Crystal  System  Method  Remark  Zn 1s BE shift (initial state only) vs. mean Zn BE of the defect-free film [eV]  Zn 1s BE shift (initial state only, same atom, defective minus pristine) [eV]
low-density non-crystalline InGaZnO₄ (mass density 5.24 g/cm³)  Zn atom (bonded to 5 O; 3.93 Å from the defect) at an O vacancy with one H 2.6 Å away (charge -1; as H on metal; the missing O was bonded to 2 In and 2 Zn; the metals nearest to the vacant site are In at 1.6 Å, In at 2.0 Å, Zn at 2.2 Å, Zn at 2.3 Å and Ga at 3.4 Å)  r²SCAN  not checked against measurements; a learned potential made the glass; metals trap two of the electrons, and in HSE06 such forms are almost never as stable as charge +1; without the cell's charged background, about 0.2 eV higher per unit of positive charge; with the core hole its sign may differ  0.01  0.02
amorphous oxide with a metal composition of In:Ga:Zn = 1:3:6  Zn atom (bonded to 4 O; 4.00 Å from the defect) at an O vacancy (charge 0; the missing O was bonded to 1 In, 1 Ga and 2 Zn; nearest metals In at 1.6 Å, Ga at 1.9 Å, Zn at 2.1 Å, Zn at 2.1 Å and Zn at 3.5 Å)  r²SCAN  not checked against measurements; a learned potential made the glass; with the core hole its sign may differ  -0.19  0.10
amorphous indium zinc oxide with an atomic In:Zn ratio of 1:5  Zn atom (bonded to 3 O and 1 H; to 4 O without the defect; 1.69 Å from the defect) at an O vacancy holding two H (charge 0; as two H on metals; the missing O was bonded to 4 Zn; nearest metals Zn at 1.7 Å, Zn at 2.0 Å, Zn at 2.1 Å, Zn at 2.6 Å and In at 3.1 Å)  r²SCAN  not checked against measurements; a learned potential made the glass; with the core hole its sign may differ  0.18  -0.03
amorphous gallium zinc oxide with an atomic Ga:Zn ratio of 1:5  Zn atom (bonded to 4 O; 3.70 Å from the defect) at an O vacancy (charge 0; the missing O was bonded to 1 Ga and 2 Zn; nearest metals Ga at 1.5 Å, Zn at 1.5 Å, Zn at 1.8 Å, Ga at 3.1 Å and Zn at 3.2 Å)  r²SCAN  not checked against measurements; a learned potential made the glass; with the core hole its sign may differ  0.15  0.00
amorphous gallium zinc oxide with an atomic Ga:Zn ratio of 2:1  Zn atom (bonded to 4 O; 3.57 Å from the defect) at an O vacancy (charge 0; the missing O was bonded to 2 Ga and 1 Zn; nearest metals Ga at 1.4 Å, Ga at 1.5 Å, Zn at 2.1 Å, Zn at 3.1 Å and Ga at 3.1 Å)  r²SCAN  not checked against measurements; a learned potential made the glass; with the core hole its sign may differ  0.18  0.11
amorphous oxide with a metal composition of In:Ga:Zn = 2:1:3  Zn atom (bonded to 4 O; to 5 O without the defect; 2.43 Å from the defect) at an O vacancy holding one H (charge -1; as H on metal; the missing O was bonded to 1 In and 3 Zn; nearest metals Zn at 2.0 Å, Zn at 2.2 Å, In at 2.2 Å, Zn at 2.4 Å and Zn at 3.2 Å)  r²SCAN  not checked against measurements; a learned potential made the glass; it may ionize in a larger cell; metals trap two of the electrons, and in HSE06 such forms are almost never as stable as charge +1; without the cell's charged background, about 0.2 eV higher per unit of positive charge; with the core hole its sign may differ  0.34  0.57
amorphous In-Zn oxide (In:Zn = 2:1)  Zn atom (bonded to 4 O; 3.11 Å from the defect) at an O vacancy (charge 0; the missing O was bonded to 3 In; nearest metals In at 1.6 Å, In at 2.0 Å, In at 2.4 Å, Zn at 3.1 Å and In at 3.5 Å)  r²SCAN  not checked against measurements; a learned potential made the glass; with the core hole its sign may differ  0.56  0.26
amorphous In-Ga-Zn oxide (In:Ga:Zn = 5:1:6)  Zn atom (bonded to 4 O; 3.67 Å from the defect) at an O vacancy holding one H (charge +1; as H on metal; the missing O was bonded to 2 In and 1 Ga; nearest metals Ga at 1.8 Å, In at 2.5 Å, In at 2.5 Å, Zn at 3.2 Å and In at 3.6 Å)  r²SCAN  not checked against measurements; a learned potential made the glass; without the cell's charged background, about 0.2 eV higher per unit of positive charge; with the core hole its sign may differ  -0.14  0.04
amorphous In-Ga-Zn oxide (In:Ga:Zn = 1:2:1)  Zn atom (neighbours O at 1.98, 2.01, 2.10 and 2.38 Å; H at 1.78 Å; nearest metal Ga at 3.11 Å; 1.78 Å from the defect) at an O vacancy with one H 2.3 Å away (charge -1; as H on metal; the missing O was bonded to 1 In, 2 Ga and 1 Zn; the metals nearest to the vacant site are Ga at 1.6 Å, In at 1.7 Å, Ga at 2.5 Å, Zn at 2.6 Å and In at 3.7 Å)  r²SCAN  not checked against measurements; a learned potential made the glass; metals trap two of the electrons, and in HSE06 such forms are almost never as stable as charge +1; without the cell's charged background, about 0.2 eV higher per unit of positive charge; with the core hole its sign may differ  0.41  0.12
amorphous gallium zinc oxide with an atomic Ga:Zn ratio of 5:1  Zn atom (bonded to 4 O; 3.41 Å from the defect) at an O vacancy (charge 0; the missing O was bonded to 2 Ga and 1 Zn; nearest metals Ga at 1.4 Å, Ga at 1.6 Å, Zn at 2.3 Å, Ga at 2.8 Å and Ga at 3.2 Å)  r²SCAN  not checked against measurements; a learned potential made the glass; with the core hole its sign may differ  0.60  -0.09
amorphous Ga-Zn oxide (Ga:Zn = 1:1)  Zn atom (bonded to 4 O; 3.32 Å from the defect) at an O vacancy (charge 0; the missing O was bonded to 2 Ga and 1 Zn; nearest metals Ga at 1.2 Å, Ga at 1.7 Å, Zn at 2.7 Å, Ga at 3.1 Å and Zn at 3.3 Å)  r²SCAN  not checked against measurements; a learned potential made the glass; with the core hole its sign may differ  0.19  0.17
amorphous indium zinc oxide with an atomic In:Zn ratio of 1:3  Zn atom (bonded to 4 O; 3.12 Å from the defect) at interstitial H (charge -1; as a hydroxyl; nearest metals Zn at 2.5 Å, Zn at 2.6 Å, Zn at 2.7 Å, Zn at 2.7 Å and In at 2.9 Å)  r²SCAN  not checked against measurements; a learned potential made the glass; it may ionize in a larger cell; metals trap two of the electrons, and in HSE06 such forms are almost never as stable as charge +1; includes a lasting rearrangement of the glass; without the cell's charged background, about 0.2 eV higher per unit of positive charge; with the core hole its sign may differ  -0.28  0.05
amorphous oxide with a metal composition of In:Ga:Zn = 2:1:1  Zn atom (bonded to 4 O; 3.95 Å from the defect) at an O vacancy with one H 3.7 Å away (charge -1; as H on metal; the missing O was bonded to 1 In, 1 Ga and 1 Zn; the metals nearest to the vacant site are In at 2.2 Å, In at 2.6 Å, Ga at 3.3 Å, Zn at 3.6 Å and Ga at 3.8 Å)  r²SCAN  not checked against measurements; a learned potential made the glass; it may ionize in a larger cell; metals trap two of the electrons, and in HSE06 such forms are almost never as stable as charge +1; includes a lasting rearrangement of the glass; without the cell's charged background, about 0.2 eV higher per unit of positive charge; with the core hole its sign may differ  -0.17  -0.11
amorphous oxide with a metal composition of In:Ga:Zn = 1:1:4  Zn atom (bonded to 4 O; 3.77 Å from the defect) at an O vacancy with one H 3.6 Å away (charge -1; as H on metal; the missing O was bonded to 2 In and 2 Zn; the metals nearest to the vacant site are In at 1.8 Å, In at 2.1 Å, Zn at 2.3 Å, Zn at 2.4 Å and In at 3.5 Å)  r²SCAN  not checked against measurements; a learned potential made the glass; it may ionize in a larger cell; metals trap two of the electrons, and in HSE06 such forms are almost never as stable as charge +1; without the cell's charged background, about 0.2 eV higher per unit of positive charge; with the core hole its sign may differ  -0.25  -0.19
amorphous In-Ga-Zn oxide (In:Ga:Zn = 3:1:2)  Zn atom (bonded to 5 O; 2.78 Å from the defect) at interstitial H (charge +1; as a hydroxyl; nearest metals In at 2.5 Å, Ga at 2.5 Å, In at 2.6 Å, In at 2.7 Å and Zn at 2.8 Å)  r²SCAN  not checked against measurements; a learned potential made the glass; without the cell's charged background, about 0.2 eV higher per unit of positive charge; with the core hole its sign may differ  0.29  0.14
amorphous In-Ga-Zn oxide (In:Ga:Zn = 1:3:2)  Zn atom (bonded to 5 O; 3.85 Å from the defect) at an O vacancy holding one H (charge -1; as H on metal; the missing O was bonded to 2 Ga and 2 Zn; nearest metals Ga at 1.8 Å, Zn at 2.2 Å, Ga at 2.4 Å, Zn at 3.3 Å and Ga at 3.6 Å)  r²SCAN  not checked against measurements; a learned potential made the glass; metals trap two of the electrons, and in HSE06 such forms are almost never as stable as charge +1; without the cell's charged background, about 0.2 eV higher per unit of positive charge; with the core hole its sign may differ  -0.16  -0.13
amorphous In-Ga-Zn oxide (In:Ga:Zn = 3:2:1)  Zn atom (bonded to 4 O; 3.15 Å from the defect) at an O vacancy holding one H (charge -1; as H on metal; the missing O was bonded to 1 In, 2 Ga and 1 Zn; nearest metals Ga at 1.8 Å, Ga at 2.2 Å, In at 2.5 Å, Ga at 3.0 Å and Zn at 3.2 Å)  r²SCAN  not checked against measurements; a learned potential made the glass; it may ionize in a larger cell; metals trap two of the electrons, and in HSE06 such forms are almost never as stable as charge +1; includes a lasting rearrangement of the glass; without the cell's charged background, about 0.2 eV higher per unit of positive charge; with the core hole its sign may differ  0.10  0.15
amorphous oxide with a metal composition of In:Ga:Zn = 5:1:3  Zn atom (bonded to 4 O; 3.53 Å from the defect) at an O vacancy holding one H (charge -1; as H on metal; the missing O was bonded to 2 In and 2 Zn; nearest metals In at 1.6 Å, In at 2.0 Å, Zn at 2.1 Å, Zn at 3.2 Å and Zn at 3.5 Å)  r²SCAN  not checked against measurements; a learned potential made the glass; metals trap two of the electrons, and in HSE06 such forms are almost never as stable as charge +1; without the cell's charged background, about 0.2 eV higher per unit of positive charge; with the core hole its sign may differ  0.17  -0.02
amorphous Ga-Zn oxide (Ga:Zn = 1:2)  Zn atom (bonded to 4 O; 3.99 Å from the defect) at an O vacancy (charge +2; the missing O was bonded to 1 Ga and 2 Zn; nearest metals Zn at 1.9 Å, Ga at 2.2 Å, Zn at 2.6 Å, Ga at 3.2 Å and Ga at 3.9 Å)  r²SCAN  not checked against measurements; a learned potential made the glass; includes a lasting rearrangement of the glass; without the cell's charged background, about 0.2 eV higher per unit of positive charge; with the core hole its sign may differ  -0.54  -0.04
amorphous oxide with a metal composition of In:Ga:Zn = 2:1:2  Zn atom (bonded to 4 O; 2.62 Å from the defect) at interstitial H (charge -1; as a hydroxyl; nearest metals In at 2.6 Å, Zn at 2.6 Å, Zn at 2.6 Å, In at 2.7 Å and In at 2.8 Å)  r²SCAN  not checked against measurements; a learned potential made the glass; it may ionize in a larger cell; metals trap two of the electrons, and in HSE06 such forms are almost never as stable as charge +1; without the cell's charged background, about 0.2 eV higher per unit of positive charge; with the core hole its sign may differ  0.10  0.06
amorphous indium zinc oxide with an atomic In:Zn ratio of 1:2  Zn atom (with a share of the trapped electrons; neighbours O at 1.92, 1.98 and 2.10 Å; nearest metal Zn at 2.39 Å; 1.83 Å from the defect) at an O vacancy (charge 0; the missing O was bonded to 1 In and 3 Zn; nearest metals Zn at 1.7 Å, Zn at 1.8 Å, In at 2.2 Å, Zn at 2.7 Å and In at 3.0 Å)  r²SCAN  not checked against measurements; a learned potential made the glass; it may ionize in a larger cell; includes a lasting rearrangement of the glass; with the core hole its sign may differ  0.57  0.30
amorphous oxide with a metal composition of In:Ga:Zn = 2:3:1  Zn atom (bonded to 5 O; 3.23 Å from the defect) at interstitial H (charge -1; as a hydroxyl; nearest metals Zn at 2.3 Å, Zn at 2.4 Å, Ga at 2.5 Å, Ga at 2.6 Å and Zn at 2.7 Å)  r²SCAN  not checked against measurements; a learned potential made the glass; metals trap two of the electrons, and in HSE06 such forms are almost never as stable as charge +1; without the cell's charged background, about 0.2 eV higher per unit of positive charge; with the core hole its sign may differ  0.11  -0.02
amorphous In-Ga-Zn oxide (In:Ga:Zn = 4:1:1)  Zn atom (bonded to 4 O; 2.54 Å from the defect) at interstitial H (charge -1; as a hydroxyl; nearest metals In at 2.5 Å, In at 2.5 Å, Zn at 2.5 Å, In at 2.8 Å and In at 3.0 Å)  r²SCAN  not checked against measurements; a learned potential made the glass; metals trap two of the electrons, and in HSE06 such forms are almost never as stable as charge +1; includes a lasting rearrangement of the glass; without the cell's charged background, about 0.2 eV higher per unit of positive charge; with the core hole its sign may differ  0.24  -0.05